Simulation summary

We ran r2SCAN+rVV10 on AuICl$_{4}$ [C2/c, monoclinic] and found that its ΔH$_{f}$ is -0.36 eV atom⁻¹.

We ran r2SCAN+U+rVV10 on MnTl$_{2}$RbCl$_{5}$ [I4/mcm, tetragonal] and found that its ΔH$_{f}$ is -1.57 eV atom⁻¹.

When Ti2NbTe6 [C2/m] is calculated with r2SCAN+rVV10, the ΔH$_{f}$ is -0.71 eV atom⁻¹.

We ran r2SCAN on Pt$_{3}$PdRu$_{2}$ [P4/mmm, tetragonal] and found that its ΔH$_{f}$ is 0.01 eV atom⁻¹.